Computed values

compound  symmetry  case  theory  remark  classical capture barrier from the configuration-coordinate curves (electron capture at charge 0) [eV]  Marcus capture barrier (electron capture at charge 0) [eV]
monoclinic HfO2  P21/c  S on O's site, on the O site with 3 Hf neighbours at a mean 2.08 Å, net spin 0 μB at charge 0 and 1 μB at charge -1  HSE06  from an extrapolated curve; such barriers missed their lab check, and real ones can be far lower  0.11  0.13